Calculated properties

When N substituting for Si in Sn3Ge2Si [P3m1] (1 in 4) is calculated with LAK, the density of states within about 0.4 eV of the Fermi level is 0.157 states/eV per atom.
We ran LDA on Hf4ZrC5 [R-3m, #166] and found that its density of states within about 0.4 eV of the Fermi level is 0.155 states/eV per atom.
We ran GGA-PBEsol on niobium replacing hafnium (NbHf) (site 2 of 2) in WHfO4 [Pmmm, #47] (1 out of 6) (remark: doubtful: the cells may differ in a second way, such as a distortion that only some of them made, so their differences needn't come from the stated change) and found that its density of states within about 0.4 eV of the Fermi level is 0.478 states/eV per atom.
When Cl substituting for P in ThCr2Si2-type LaCo2P2 [I4/mmm] (25% Cl) is calculated with LDA, the density of states within about 0.4 eV of the Fermi level is 0.839 states/eV per atom.
When a neutral silicon antisite on the germanium site (SiGe) in Si2GeC [P-4m2, #115] (simulation box of 32 atoms) is calculated with optB88-vdW, the density of states within about 0.4 eV of the Fermi level is 0.181 states/eV per atom.
We ran r²SCAN on a neutral O vacancy (next to 2 Ir and 1 Rh) in RhIrO4 [Cmmm] (24-atom cell) and found that its density of states within about 0.4 eV of the Fermi level is 0.486 states/eV per atom.
We ran r²SCAN on SnSTe [P3m1, #156] and found that its density of states within about 0.4 eV of the Fermi level is 0.254 states/eV per atom.
We ran optB88-vdW on Hf2ZrCN2 [I4mm, #107] and found that its density of states within about 0.4 eV of the Fermi level is 0.248 states/eV per atom.
We ran MS2 on Hf2AlTiC4 [Pmmm] and found that its density of states within about 0.4 eV of the Fermi level is 0.275 states/eV per atom.
When NbWCN [P3m1, #156] is calculated with SCAN, the density of states within about 0.4 eV of the Fermi level is 0.228 states/eV per atom.
We ran GGA-PBE on zinc replacing aluminum (Zn_Al) in 211 MAX phase V2AlC (1 out of 8) and found that its density of states within about 0.4 eV of the Fermi level is 0.580 states/eV per atom.
We ran r2SCAN+rVV10 on Hf substituting for Ti in D022 TiAl3 [I4/mmm] (1 in 9) and found that its density of states within about 0.4 eV of the Fermi level is 0.399 states/eV per atom.
When Zr3Ti11MoN15 [Cm, #8] is calculated with GGA-PBEsol, the density of states within about 0.4 eV of the Fermi level is 0.400 states/eV per atom.
When phosphorus replacing carbon (PC) in Na5C3N6 [Im-3m, #229] (1 out of 6) is calculated with WC (remark: doubtful), the density of states within about 0.4 eV of the Fermi level is 0.212 states/eV per atom.
When chlorine replacing nitrogen (ClN) in ZrMoN2 [P-6m2, #187] (1 out of 18) is calculated with GGA-PBE, the density of states within about 0.4 eV of the Fermi level is 0.484 states/eV per atom.
When a neutral vacant carbon site (VC) in HfC [I4/mmm, #139] (32-atom supercell at +1% (001) epitaxial strain) is calculated with optB86b-vdW, the density of states within about 0.4 eV of the Fermi level is 0.189 states/eV per atom.
When GeSi2C2Sn [P3m1, #156] is calculated with GGA-PBEsol, the density of states within about 0.4 eV of the Fermi level is 0.126 states/eV per atom.
We ran GGA-PBE on hafnium replacing titanium (HfTi) (site 2 of 2) in Ti3MoSi8 [C2, #5] (1 out of 15) and found that its density of states within about 0.4 eV of the Fermi level is 0.412 states/eV per atom.
We ran WC on Pb substituting for Pt in Mo6IrPt [Pm-3] (1 in 4) (remark: doubtful: the average over energy may be far from the value at the Fermi level itself, and can even change the other way) and found that its density of states within about 0.4 eV of the Fermi level is 1.043 states/eV per atom.
When neutral interstitial nitrogen (N_i) in CrB-type CaSi (simulation box of 32 atoms) is calculated with GGA-PBE, the density of states within about 0.4 eV of the Fermi level is 0.352 states/eV per atom.
We ran LDA on carbon replacing nitrogen (CN) (next to 3 Mn and 3 Mo) in MgMnMo2N4 [P-3m1, #164] (dopant: C, 25%) and found that its density of states within about 0.4 eV of the Fermi level is 0.344 states/eV per atom, its spin polarisation near the Fermi level is 13.38 %, its net spin moment of the cell is 0.662 μB and its largest spin moment on one atom is 0.670 μB.
We ran rev-vdW-DF2 on a neutral vacant niobium site (VNb) (site 2 of 2) in Nb2WMoSe8 [Pmm2, #25] (simulation box of 24 atoms) and found that its density of states within about 0.4 eV of the Fermi level is 0.304 states/eV per atom.
We ran GGA-PBEsol on a neutral vacant silicon site (VSi) (site 3 of 5) in Si5C3 [Pm, #6] (simulation box of 32 atoms) and found that its density of states within about 0.4 eV of the Fermi level is 0.115 states/eV per atom.
We ran LAK on palladium replacing ruthenium (PdRu) (site 4 of 5) in Ru9Rh [P-6m2, #187] (dopant: Pd, 11.1%) and found that its density of states within about 0.4 eV of the Fermi level is 0.913 states/eV per atom.
We ran r²SCAN on aluminum replacing silicon (AlSi) in orthorhombic PtSi (dopant: Al, 25%) and found that its density of states within about 0.4 eV of the Fermi level is 0.192 states/eV per atom.
When Ga substituting for In in CuInSe2 [R3m] (1 in 7) is calculated with r²SCAN, the density of states within about 0.4 eV of the Fermi level is 0.118 states/eV per atom.
When bismuth replacing tin (BiSn) in SnGe [F-43m, #216] (1 out of 16) is calculated with LDA, the density of states within about 0.4 eV of the Fermi level is 0.140 states/eV per atom.
When a neutral bismuth antisite on the sodium site (BiNa) in NaBiH6 [R-3, #148] (32-atom supercell at -1.5% (0001) epitaxial strain) is calculated with revPBE+D3(BJ) (remark: doubtful: it relaxed to a cell whose proportions differ from the given one's by over 8%), the density of states within about 0.4 eV of the Fermi level is 0.084 states/eV per atom.
When Ir2P [Fm-3m] is calculated with rSCAN, the density of states within about 0.4 eV of the Fermi level is 0.303 states/eV per atom.
We ran GGA-PBE on a neutral platinum vacancy (VPt) in face-centered cubic Pt (simulation box of 27 atoms) and found that its density of states within about 0.4 eV of the Fermi level is 1.451 states/eV per atom.
We ran LDA on aluminum replacing silicon (AlSi) (next to 2 Si, 3 Ti and 4 Zr) in ZrTiSi2 [P2_1/m, #11] (dopant: Al, 25%) and found that its density of states within about 0.4 eV of the Fermi level is 0.473 states/eV per atom.
When a sheet of ZrTiSe4 is calculated with r2SCAN+SOC, the density of states within about 0.4 eV of the Fermi level is 0.132 states/eV per atom.